Calculated properties

LAK gives KLaHf₂O₆ (space group #38) a calculated minimum direct band gap of 4.596 eV.